YI3 (yttrium iodide) [R-3]; r2SCAN's bands and phonons, by Fröhlich's formula; dimensionless Fröhlich carrier–phonon coupling (greater of αe and αh, r²SCAN phonons): 3.2